We ran PBEsol+D3(BJ) on In₆As₅N (P31m, no. 157) (remark: doubtful: it includes the strain energy of another functional's geometry) and found that its ΔH_mix relative to InN (P63mc) and InAs (P63mc) is 40.83 meV/atom.